BH2Cl adsorbed on Rh(211) / rev-vdW-DF2 / shortest bond from adsorbate B to surface Rh: 2.12 Å / shortest bond from adsorbate H to surface Rh: 1.70 Å / shortest bond from adsorbate Cl to surface Rh: 2.44 Å / B-H bond length within the adsorbate: 1.40 Å / B-Cl bond length within the adsorbate: 1.91 Å